PBEsol ΔSCF on HSE06 geometries gives a Si atom (bonded to 1 H at 1.46 Å, 1 O at 1.64 Å and 2 Si at 2.32 to 2.34 Å; 0.7 Å into the Si from the interface) in a stack of (001)Si/SiO2 structure at 1.5% equibiaxial compressive strain (remark: atoms' shifts narrowly missed their lab check; one small model of the interface; the frozen core made Si's shifts 12% too large in test molecules) an EB − ⟨EB⟩ for Si 2p (average taken inside the Si layer) of 0.86 eV, a Si 2p XPS shift (initial-state part, referenced to the average peak position inside the Si) of 0.28 eV and a Si 2p final-state shift vs. the mean BE inside the Si layer of 0.58 eV.
PBEsol ΔSCF on r²SCAN geometries predicts that a tantalum interstitial defect in diamond cubic silicon (Fd-3m) (charge -1, atom: Si with 4 Si at 2.34 to 2.42 Å and 1 Ta at 2.77 Å, 2.8 Å from the defect) (remark: such values missed their lab check; one k-point can split like atoms by about 0.3 eV; the frozen core may make Si's shifts 10 to 20% too large) has a Si 2p core-level shift (CLS) referenced to the ideal bulk crystal of -0.27 eV.
r²SCAN ΔSCF on HSE06 geometries predicts that a Si atom (bonded to 3 Si at 2.33 to 2.36 Å; 0.0 Å from the defect's centre; 0.4 Å into the Si from the Si/SiO2 interface at the channel's upper face) at a Si dangling bond (backed by three Si, a centre of the Pb family) (charge -1; 0.4 Å into the Si from the Si/SiO2 interface at the channel's upper face) in a stack of HfO2/SiO2 on Si(110) (remark: atoms' shifts narrowly missed their lab check; one small model of the interface; the frozen core made Si's shifts 12% too large in test molecules) has a Si 2p core-level shift relative to the same atom in the defect-free structure of -1.44 eV.
HSE06 ΔSCF predicts that a Si atom (bonded to 4 O at 1.62 to 1.65 Å; 4.6 Å from the defect's centre; 0.6 Å into the amorphous SiO2 from the interface) at interstitial H (charge +1; 1.5 Å into the amorphous SiO2 from the interface) in a stack of monoclinic HfO2(001) on amorphous SiO2 (remark: atoms' shifts narrowly missed their lab check; one small model of the interface; the frozen core made Si's shifts 12% too large in test molecules) has a Si 2p core-level shift relative to the same atom in the defect-free structure of 0.24 eV.
r²SCAN ΔSCF on HSE06 geometries predicts that a Si atom (bonded to 2 O at 1.59 to 1.62 Å and 2 N at 1.77 Å; 1.6 Å into the amorphous SiO2 from the interface at the Si face (0001) of 4H-SiC) in a stack of nitrided SiO2 on the polar faces of 4H-SiC (remark: atoms' shifts narrowly missed their lab check; one small model of the interface; the frozen core made Si's shifts 12% too large in test molecules; includes this model's interface dipole) has a Si 2p core-electron binding energy shift (ΔCEBE), with the 4H-SiC interior average set to zero of 1.82 eV.
PBEsol ΔSCF on r²SCAN geometries gives a complex of a vacancy on the nitrogen sublattice and a vacancy on the silicon sublattice in β-silicon nitride (charge -1, on the N site with 3 Si at 1.73 Å and the N site with 3 Si at 1.73 to 1.74 Å, atom: Si with 3 N at 1.76 to 1.78 Å, 1.6 Å from the defect) (remark: such values missed their lab check; the frozen core may make Si's shifts 10 to 20% too large) a Si 2p core-level shift (CLS) referenced to the ideal bulk crystal of -0.71 eV.
PBEsol ΔSCF on r²SCAN geometries gives a complex of fluorine replacing carbon and an oxygen interstitial defect in 4H-silicon carbide (4H polytype, charge +1, on the C site with 4 Si at 1.89 Å, atom: Si with 1 F at 1.74 Å and 3 C at 1.83 to 1.86 Å, 1.7 Å from the defect) (remark: such values missed their lab check; the frozen core may make Si's shifts 10 to 20% too large) a Si 2p core-level shift relative to the same site in the perfect crystal of 1.51 eV and a Si 2p XPS chemical shift vs. the mean of all silicon sites in the defect-free crystal of 1.53 eV.
PBEsol ΔSCF on HSE06 geometries gives a Si atom (bonded to 3 Si at 2.34 to 2.36 Å and 1 Ge at 2.39 Å; 8.7 Å into the Si0.75Ge0.25 from the interface) in a stack of SiO2 on Si0.75Ge0.25(110) strained to Si (remark: atoms' shifts narrowly missed their lab check; one small model of the interface; the frozen core made Si's shifts 12% too large in test molecules) an EB − ⟨EB⟩ for Si 2p (average taken inside the Si0.75Ge0.25) of 0.01 eV, an initial-state ΔBE(Si 2p) vs. mean line in the Si0.75Ge0.25 interior of 0.01 eV and a Si 2p final-state shift vs. the mean BE inside the Si0.75Ge0.25 layer of 0.00 eV.